First-principles data

## Ag2Cl6InNa (space group R3)
r2SCAN+rVV10 results
enthalpy of formation: -1.27 eV per atom

## GeMgO5Sn (space group C2/c)
r2SCAN results
enthalpy of formation: -2.06 eV per atom

## GeRu2Si (space group P4/mmm)
r2SCAN results
enthalpy of formation: -0.42 eV per atom

## Ni5PtZn6 (space group Cmmm)
r2SCAN results
enthalpy of formation: -0.31 eV per atom

## GaLa2NY (space group P4/mmm)
r2SCAN results
enthalpy of formation: -0.97 eV per atom

## Ba2FePaS5 (space group Cmc21)
r2SCAN+rVV10 results
enthalpy of formation: -1.91 eV per atom

## Ba2Mg3Pd2 (space group C2/m)
r2SCAN results
enthalpy of formation: -0.43 eV per atom

## Ba2Pd4BiAs3 (space group P-4m2)
r2SCAN results
enthalpy of formation: -0.77 eV per atom

## C6H5ClN6 (space group Pc)
r2SCAN+rVV10 results
enthalpy of formation: -0.03 eV per atom

## CuGaO4Pt (space group Imma)
r2SCAN results
enthalpy of formation: -1.11 eV per atom

## Ca3Y (space group P-6m2)
r2SCAN results
enthalpy of formation: 0.05 eV per atom

## Hf3Rh3Zr2 (space group Immm)
r2SCAN results
enthalpy of formation: -0.67 eV per atom

## La6CoIn2 (space group C2/m)
r2SCAN results
enthalpy of formation: -0.36 eV per atom

## Ca4Na3O15P3Te (space group P63)
r2SCAN results
enthalpy of formation: -2.73 eV per atom

## AgLa2Pt3Si4 (space group P-4m2)
r2SCAN results
enthalpy of formation: -1.02 eV per atom

## Cs3I6RbTl2 (space group C2/m)
r2SCAN+rVV10 results
enthalpy of formation: -1.39 eV per atom

## Ga4RhSr2Zn3 (space group P-4m2)
r2SCAN results
enthalpy of formation: -0.45 eV per atom

## BaRh2In5 (space group Immm)
r2SCAN results
enthalpy of formation: -0.53 eV per atom

## Cs3FeSe3 (space group Cmce)
r2SCAN+rVV10 results
enthalpy of formation: -1.17 eV per atom

## Na2Rb2S4Th (space group C2/m)
r2SCAN+rVV10 results
enthalpy of formation: -1.67 eV per atom

## AgBaSe2 (space group P4/nmm)
r2SCAN+rVV10 results
enthalpy of formation: -1.21 eV per atom

## Ca3Ir (space group Pnma)
r2SCAN results
enthalpy of formation: -0.33 eV per atom

## KTi(CO3)(PO4) (space group P21)
r2SCAN results
enthalpy of formation: -2.42 eV per atom

## Au2PrSi2 (space group I4/mmm)
r2SCAN results
enthalpy of formation: -0.66 eV per atom